Calculated properties

Crystal	Functional	Remark	Binding energy of the free neutral atom to the sheet (positive if bound) [eV]
single S adatom on a freestanding 1T-HfS₂ monolayer	HSE	not checked against measurements	1.93
interstitial nickel within the layer of free-standing single-layer 2H-WSe₂	r2SCAN+rVV10	the same atoms are lower as another defect; not checked against measurements	2.47
an adatom of Sn on free-standing monolayer h-BN	r2SCAN+rVV10	not checked against measurements	0.56
oxygen adatom on a free-standing trigonal-prismatic (2H) MoSe₂ monolayer	rev-vdW-DF2	the same atoms are lower as another defect; not checked against measurements	2.84
single yttrium atom adsorbed on a suspended InSe monolayer	HSE	the same atoms are lower as another defect; not checked against measurements	3.17
single gallium atom adsorbed on a suspended GaTe monolayer	HSE	not checked against measurements	0.83
adatom of S on free-standing monolayer MoS2 (2H) under 2% biaxial compression	HSE	not checked against measurements	1.65
an adatom of Au on free-standing monolayer 2H-WS2	r2SCAN+rVV10	not checked against measurements	0.97
molybdenum adatom on a free-standing trigonal-prismatic (2H) MoTe₂ monolayer	HSE	the same atoms are lower as another defect; not checked against measurements	0.66
an adatom of Bi on free-standing monolayer 1T-PtS2	HSE	depends on the cell's size; not checked against measurements	0.50
single Cu adatom on a freestanding 1T-PtSe₂ monolayer	rev-vdW-DF2	not checked against measurements	1.80
H adatom on freestanding 1L b-Sb (buckled antimonene)	HSE	not checked against measurements	1.14
an adatom of S on free-standing monolayer 1T-SnS2	HSE	not checked against measurements	1.90
single titanium atom adsorbed on a suspended GaS monolayer	rev-vdW-DF2	not checked against measurements	3.47
oxygen adatom defect on an unsupported buckled honeycomb arsenic monolayer	HSE	depends on the cell's size; not checked against measurements	3.76
free-standing monolayer phosphorene with an Na adatom	r2SCAN+rVV10	depends on the cell's size; not checked against measurements	1.62
an adatom of Ni on free-standing monolayer PdSe2 (pentagonal)	rev-vdW-DF2	depends on the cell's size; its spin or shape changed in this method; not checked against measurements	3.52
single O atom adsorbed on the S side of free-standing 2H Janus MoSSe monolayer	rev-vdW-DF2	not checked against measurements	3.66
single Au atom adsorbed on the S side of free-standing 2H Janus WSSe monolayer	rev-vdW-DF2	not checked against measurements	0.87
single Ti adatom on a freestanding 1T-SnSe₂ monolayer	rev-vdW-DF2	depends on the cell's size; the same atoms are lower as another defect; not checked against measurements	6.66
single titanium atom adsorbed on a suspended GaSe monolayer	rev-vdW-DF2	the same atoms are lower as another defect; not checked against measurements	3.45
an adatom of S on free-standing monolayer TiS3	HSE	depends on the cell's size; not checked against measurements	1.56
single Au atom adsorbed on free-standing puckered SnSe monolayer	r2SCAN+rVV10	not checked against measurements	1.99
single H atom adsorbed on free-standing puckered GeSe monolayer	rev-vdW-DF2	a carrier spreads over the cell; its spin or shape changed in this method; not checked against measurements	1.44
single Se adatom on a freestanding 1T-ZrSe₂ monolayer	r2SCAN+rVV10	depends on the cell's size; not checked against measurements	1.93
single S atom adsorbed on free-standing puckered GeS monolayer	HSE	not checked against measurements	2.75
single Se adatom on a freestanding 1T-HfSe₂ monolayer	rev-vdW-DF2	depends on the cell's size; not checked against measurements	1.94